La2ZnSnSe5 (Cmc2_1, No. 36) by r²SCAN + SOC => spin-splitting energy ΔE (VB) 6 meV, energy separation of the spin-split conduction bands 0.00 meV